Simulation summary

Fe₇Al₃ (C2/m) by r²SCAN => magnetic moment 1.7 μB per atom